Calculated properties

| compound | symmetry | system | theory | remark | result |
|---|---|---|---|---|---|
| wurtzite GaN | P63mc | W on Ga's site, with the pure elements as reservoirs | r2SCAN with HSE06 band edges | not checked against measurements | defect formation energy with E$_{F}$ halfway between the VBM and CBM 2.14 eV; equilibrium charge state for a mid-gap Fermi level 2 e |
| ordered inverse spinel Zn$_{2}$SnO$_{4}$ | P4$_{1}$22 | interstitial Cl (Cl$_{i}$), chemical potentials referenced to the elemental phases | r2SCAN with HSE06 band edges | a lower state may be missing; not checked against measurements | defect formation energy with E$_{F}$ halfway between the VBM and CBM 2.97 eV; equilibrium charge state for a mid-gap Fermi level 1 e |
| β-Ga2O3 | C2/m | Cd on Ga's site, on the 4i site with 6 O neighbours at a mean 2.00 Å, with the pure elements as reservoirs | rev-vdW-DF2 with HSE06 band edges | not checked against measurements | defect formation energy with E$_{F}$ halfway between the VBM and CBM 3.75 eV; equilibrium charge state for a mid-gap Fermi level -1 e |
| cubic BP | - | interstitial Mo (Mo$_{i}$), chemical potentials referenced to the elemental phases | rev-vdW-DF2 with HSE06 band edges | a lower state may be missing; not checked against measurements | defect formation energy with E$_{F}$ halfway between the VBM and CBM 5.91 eV; equilibrium charge state for a mid-gap Fermi level 0.00 e |
| rhombohedral LiNbO$_{3}$ | R3c | substitutional Na on the Li site (Na$_{Li}$), chemical potentials referenced to the elemental phases | r2SCAN with HSE06 band edges | not checked against measurements | defect formation energy with E$_{F}$ halfway between the VBM and CBM 0.72 eV; equilibrium charge state for a mid-gap Fermi level 0.00 e |
| tetragonal HfO$_{2}$ | - | interstitial Fe (Fe$_{i}$), chemical potentials referenced to the elemental phases | r2SCAN with HSE06 band edges | a lower state may be missing; not checked against measurements | defect formation energy with E$_{F}$ halfway between the VBM and CBM 2.71 eV; equilibrium charge state for a mid-gap Fermi level 2 e |
| 2H-WSe$_{2}$ | - | substitutional Cr on the W site (Cr$_{W}$), chemical potentials referenced to the elemental phases | rev-vdW-DF2 with HSE06 band edges | a lower state may be missing; not checked against measurements | defect formation energy with E$_{F}$ halfway between the VBM and CBM 0.24 eV; equilibrium charge state for a mid-gap Fermi level 0.00 e |
| tungstenite (WS$_{2}$) | P6$_{3}$/mmc | substitutional Bi on the W site (Bi$_{W}$), chemical potentials referenced to the elemental phases | HSE06 | not converged with the cell's size; a lower state may be missing; a hybrid suits this metal reservoir poorly; not checked against measurements | defect formation energy with E$_{F}$ halfway between the VBM and CBM 6.25 eV; equilibrium charge state for a mid-gap Fermi level -1 e; formation energy at the VBM for charge state -1 7.05 eV |
| zinc-blende AlP | F-43m | Mg on Al's site, with the pure elements as reservoirs | HSE06 | not checked against measurements | defect formation energy with E$_{F}$ halfway between the VBM and CBM 0.95 eV; equilibrium charge state for a mid-gap Fermi level -1 e; formation energy at the VBM for charge state 0 1.70 eV; formation energy at the VBM for charge state -1 2.10 eV |
| zinc-blende AlAs | - | interstitial P (P$_{i}$), chemical potentials referenced to the elemental phases | r2SCAN with HSE06 band edges + a polaron self-interaction correction | a lower state may be missing; not checked against measurements | defect formation energy with E$_{F}$ halfway between the VBM and CBM 3.24 eV; equilibrium charge state for a mid-gap Fermi level 0.00 e |
| monoclinic GaAl$_{7}$N$_{8}$ (gallium aluminum nitride) | Cm | interstitial Mo (Mo$_{i}$), ordered alloy, elemental reference states for all atomic chemical potentials | rev-vdW-DF2 with HSE06 band edges | a lower state may be missing; not checked against measurements | defect formation energy with E$_{F}$ halfway between the VBM and CBM 8.93 eV; equilibrium charge state for a mid-gap Fermi level 1 e |
| tetragonal ZrO$_{2}$ | - | substitutional Cd on the Zr site (Cd$_{Zr}$), chemical potentials referenced to the elemental phases | r2SCAN with HSE06 band edges | not checked against measurements | defect formation energy with E$_{F}$ halfway between the VBM and CBM 7.85 eV; equilibrium charge state for a mid-gap Fermi level -2 e |